DFT results

LAK on r2SCAN geometries predicts that an In atom (bonded to 6 O; 3.92 Å from the defect) (the higher in coupling of 2 such) at an O vacancy holding one H (charge +1; as H on metal; the missing O was bonded to 2 In and 1 Ga; nearest metals Ga at 1.8 Å, In at 2.0 Å, In at 2.4 Å, Zn at 3.2 Å and Zn at 3.3 Å) in amorphous InGaZnO$_4$ generated with a cooling rate of 3 K/ps (remark: such values missed their lab check, which had only other elements; a learned potential made the glass) has a quadrupole coupling C_Q of ¹¹⁵In of 229 MHz.
r2SCAN meta-GGA gives an In atom (bonded to 5 O; 3.95 Å from the defect) at an O vacancy holding one H (charge -1; as H on metal; the missing O was bonded to 3 In; nearest metals In at 1.8 Å, In at 1.9 Å, In at 2.2 Å, In at 3.5 Å and In at 3.5 Å) in amorphous-phase In$_2$O$_3$ (remark: such values missed their lab check, which had only other elements; a learned potential made the glass; it may ionize in a larger cell; metals trap two of the electrons, and in HSE06 such forms are almost never as stable as charge +1) a quadrupole coupling C_Q of ¹¹⁵In of 227 MHz and a field-gradient asymmetry η of 0.65.
r2SCAN meta-GGA predicts that an In atom (bonded to 5 O; to 6 O without the defect; 2.34 Å from the defect) at an O vacancy (charge +2; the missing O was bonded to 3 In; nearest metals In at 2.3 Å, In at 2.5 Å, In at 3.0 Å, In at 3.2 Å and In at 3.3 Å) in amorphous oxide with a metal composition of In:Ga:Zn = 5:1:6 (remark: such values missed their lab check, which had only other elements; a learned potential made the glass; includes a lasting rearrangement of the glass; the sign means little, as η is near 1) has a quadrupole coupling C_Q of ¹¹⁵In of -267 MHz and a field-gradient asymmetry η of 0.97.
r2SCAN with semicore states gives an In atom (bonded to 5 O at 2.09 to 2.28 Å) in amorphous oxide with a metal composition of In:Ga:Zn = 2:1:1 (defect-free, melt-quenched sample 4) (remark: such values missed their lab check, which had only other elements; a learned potential made the glass) a quadrupole coupling C_Q of ¹¹⁵In of 238 MHz.